{"formula": "RbLiGeF6", "sg": "P312", "case": "(11-20) surface, 10.4 Å film", "xc": "HISS+SOC", "ionization energy [eV]": 9.17}
{"formula": "Bi₂In₂STe₅", "sg": "P2/m, monoclinic", "xc": "rev-vdW-DF2", "energy of formation [eV/atom]": -0.24}
{"formula": "rhodium palladium silicide (Rh₂PdSi₂)", "sg": "P4/mbm, tetragonal", "xc": "N12", "density of states within about 0.2 eV of the Fermi level [states/eV per atom]": 0.394}
{"formula": "Sc-Ir-Al-Ga compound Sc₃Ir₆Al₂Ga₁₉", "sg": "C2, monoclinic", "case": "close dopant pair", "xc": "PET-OMAD-S (machine-learned potential)", "remark": "doubtful: the cells may differ in a second way, such as a distortion that only some of them made, so their differences needn't come from the stated change", "interaction energy of the pair (negative for attraction) [eV]": -0.295}
{"formula": "HfZrSeTe3", "sg": "Cm", "case": "Sb substituting for Te (site 2 of 3), 1 in 18", "xc": "rVV10", "substitution energy [eV]": 1.25}
{"formula": "Ru-Rh-Ni-Al compound RuRh₂NiAl₄", "sg": "Amm2, orthorhombic", "xc": "PBEsol", "density of states within about 0.4 eV of the Fermi level [states/eV per atom]": 0.310}
{"formula": "W2IrRh3Al2", "sg": "I4mm", "xc": "LDA", "energy of formation [eV/atom]": -0.64}
{"formula": "Mn-Fe-Co compound Mn₃Fe₂Co₂", "sg": "R3̄m, rhombohedral", "xc": "MACE-MPA-0 (machine-learned potential)", "shear modulus (Hill average) [GPa]": 81.79, "Young's modulus (Hill average) [GPa]": 205.5, "elastic constant C11 [GPa]": 296.1, "elastic constant C12 [GPa]": 97.00, "elastic constant C13 [GPa]": 50.71, "elastic constant C33 [GPa]": 281.2}
{"formula": "Tl₂MnCl₂Br₄", "sg": "I4/mmm, tetragonal", "case": "(101) face, 5.7 Å thick", "xc": "PBEsol+SOC", "largest spin moment on one atom [μB]": 2.942, "largest orbital moment on one atom, in size [μB]": 0.034}
{"formula": "indium yttrium aluminum nitride (InYAl₂N₄)", "sg": "P3m1, trigonal", "case": "neutral Y vacancy, +3% biaxial epitaxial strain on (0001) (ordered-phase indexing), 32-atom simulation cell, elemental phases as reference", "xc": "PBEsol", "defect formation energy [eV]": 9.28}
{"formula": "In3GaAs4", "sg": "Amm2", "xc": "PBEsol", "elastic Debye temperature [K]": 198.4}
{"formula": "Ti2WNi", "sg": "P4/mmm", "xc": "MACE-MPA-0 (machine-learned potential)", "bulk modulus [GPa]": 152}
{"formula": "barium nickel oxide (Ba₂NiO₄)", "sg": "I4/mmm, tetragonal", "case": "(001) face, 12.9 Å thick", "xc": "OFR2", "work function [eV]": 2.87}
{"formula": "La-Co-In compound La₃Co₂In₄", "sg": "P3, trigonal", "case": "Zn atom occupying an In lattice site (next to 3 In and 6 La), site fraction 1/12", "xc": "r2SCAN", "remark": "doubtful: a reported test of magnetic order or of stability may not show what is said of it", "density of states within about 0.4 eV of the Fermi level [states/eV per atom]": 0.778}
{"formula": "indium aluminum arsenide (In₂AlAs₃)", "sg": "C222₁, orthorhombic", "xc": "PBEsol", "bulk modulus [GPa]": 61}
{"formula": "potassium gold carbide (KAuC₂)", "sg": "P4/mmm, tetragonal", "xc": "PBEsol", "lattice constant a [Å]": 4.227, "lattice constant c [Å]": 5.179}
{"formula": "cesium ruthenium oxide (Cs₄RuO₄)", "sg": "I4/m, tetragonal", "case": "(001) face, 8.8 Å thick", "xc": "PBEsol", "remark": "not the ground state", "surface energy [J/m2]": 0.22}
{"formula": "lithium magnesium nitride (LiMgN)", "sg": "F4̄3m, cubic", "case": "(110) face, 5.3 Å thick", "xc": "LDA", "ionization energy [eV]": 4.22}
{"formula": "yttrium tantalum niobium silicide (Y₂TaNbSi₂)", "sg": "P4̄m2, tetragonal", "case": "neutral Ta self-interstitial, relative to the pure elements, supercell of 24 atoms", "xc": "PBEsol", "defect formation energy [eV]": 4.33}
{"formula": "vanadium tin platinum sulfide (VSnPtS₆)", "sg": "Cm, monoclinic", "case": "two-dimensional (2D) nanosheet, 2L", "xc": "r2SCAN+D3(BJ)", "net moment [μB/atom]": 0.11}
{"formula": "Ga₆Al₂NP₇", "sg": "R3m, rhombohedral", "case": "Te atom occupying a P lattice site (site 3 of 7), site fraction 1/21", "xc": "HSE06", "substitution energy [eV]": 1.33}
{"formula": "platinum copper antimonide (Pt₆Cu₅Sb)", "case": "(001)-cut slab, with a thickness of about 12 Å, orientation given in the ordered crystal's own axes", "xc": "HSE12", "calculated band gap [eV]": 0.00}
{"formula": "lanthanum tantalum silicide (LaTaSi₃)", "sg": "P6₃/mmc, hexagonal", "case": "(112̄0) face, 9.3 Å thick", "xc": "HSE06", "work function [eV]": 4.35}
{"formula": "Ta-Cr compound Ta₃Cr", "sg": "P4/mmm, tetragonal", "case": "(110) face, 4.5 Å thick", "xc": "PBEsol", "calculated band gap [eV]": 0.00}